Q: What does HSE give for a (001) slab of monoclinic LiTiSi2O6 (C2/c, #15) (5.0 Å thick film)?
A: The EA is 4.2 eV.

Task: estimate the r²SCAN result for a (010) slab of monoclinic Ag2Al (Cm, #8) (5.8 Å thick film).
Answer: avg. NN distance r_NN 2.650 Å, film thickness (nucleus to nucleus) 4.367 Å and closest atom–atom distance 2.635 Å

Q: What does HSE give for the (100) surface of CrP2 (C2/m) (14.1 Å film)?
A: The electronic density of states near the Fermi level (within about 0.2 eV) is 0.190 states/eV per atom.

Q: What does r²SCAN give for tetragonal Ni4ZnAl3 (P4/mmm, #123)?
A: The mean atomic volume is 12 A^3/atom.

Q: What does PET-OMAD-S (machine-learned potential) give for a (010) slab of monoclinic La2CuSi2 (C2/m, #12) (4.2 Å thick film)?
A: The specific surface energy is 1.1 J/m².

Q: What does HSE give for rhombohedral ordered In0.2Al0.8As0.2Sb0.8 (R3m, #160)?
A: The mean atomic volume is 29 A^3/atom.

Task: estimate the rVV10 result for a nanosheet of monoclinic NiS2 (P2_1/c, #14) (thickness of 2 layers).
Answer: ionisation energy 5.2 eV

Q: What does HSE give for hexagonal Fe6In2B (P-62m, #189)?
A: The mean atomic volume is 14 A^3/atom.

Task: estimate the HSE result for Ir substituting for Mg in wurtzite MgTe (P63mc) (4.17% Ir).
Answer: lattice parameter a 4.564 Å, lattice parameter c 7.437 Å, average of the 4 shortest interatomic distances from the doping site 2.668 Å and ΔV_atom/V_atom -0.704 %

Task: estimate the HSE12 result for orthorhombic PbCd4Te5 (Imm2, #44).
Answer: computed minimum direct energy gap 2.267 eV

Task: estimate the r²SCAN result for a (001) slab of monoclinic MgZn2 (C2/c, #15) (4.8 Å thick film).
Answer: workfunction 3.9 eV

Task: estimate the PET-MAD-S 1.6 (machine-learned potential) result for a neutral H interstitial in K2NbRuO6 (Fm-3m) (40-atom cell, from the pure elements).
Answer: E_f -0.4 eV

Task: estimate the GGA-PBEsol result for a Fe substitutional on vanadium in orthorhombic VMnIrNi (Pmmm, #47) (1 of 8 replaced) (remark: doubtful).
Answer: electronic density of states near the Fermi level (within about 0.4 eV) 0.895 states/eV per atom, spin polarization near E_F 6.22 %, net spin magnetization integrated over the cell 13.96 μB and largest single-site spin moment (m_max) 2.335 μB

Q: What does BEEF-vdW give for orthorhombic Mn2CoCuZn4 (Pmmm, #47)?
A: The magnetic moment per atom is 0.8 μB per atom.

Task: estimate the r2SCAN+SOC result for a Hf substitutional on Nb (site 1 of 2) in trigonal ZrNb2WN4 (P3m1, #156) (1 of 8 replaced) (remark: doubtful: it includes the strain energy of another functional's geometry).
Answer: ΔE_sub -1.0 eV

Task: estimate the PBEsol+DMFT result for a (110) film of MnPt2Al (about 12 Å thick, with Ga for the outermost Al).
Answer: highest long-lived on-site d-electron moment in the paramagnetic (PM) phase 4.187 μB and largest instantaneous d-electron local moment 4.253 μB